Nb5WC2N4 (P3m1, No. 156), boron dopant on a nitrogen site (site 4 of 4), 1/16 substitution / PBEsol / DOS within ~0.4 eV of EF: 0.349 states/eV per atom
MnGeS4 (C2/m) / r2SCAN+rVV10 / atomic volume: 19.0 Å³ per atom
MnFeS2 (P-4m2, No. 115) / LDA / DOS within ~0.2 eV of EF: 1.320 states/eV per atom / ⟨vF⟩: 1.852 10⁵ m/s / spin polarization near EF: -54.76 % / max. atomic spin moment ms: 0.936 μB
Ca5Sn3H (Fmmm, No. 69), lead dopant on a calcium site (4-fold site), 1/20 substitution / HISS / DOS within ~0.4 eV of EF: 0.300 states/eV per atom
Sc7CoCl12 (R-3, No. 148), zirconium dopant on a scandium site (next to 5 Cl and 1 Co), 1/14 substitution / r2SCAN+rVV10 (remark: doubtful: it includes the strain energy of another functional's geometry) / energy of substitution: 0.76 eV
HgZn5S4Se2 (P1, No. 1), neutral sulfur vacancy (site 4 of 4), 24-atom supercell, referenced to the pure elements / r2SCAN / E_f: 2.07 eV
Ir2Ni3Cu3Al8 (P4mm, No. 99), neutral copper vacancy (next to 8 Al, 5 Cu and 1 Ni), periodic cell with 32 atoms / r2SCAN / DOS within ~0.4 eV of EF: 0.346 states/eV per atom
CaPtGe (P213) / GAM / DOS within ~0.4 eV of EF: 0.377 states/eV per atom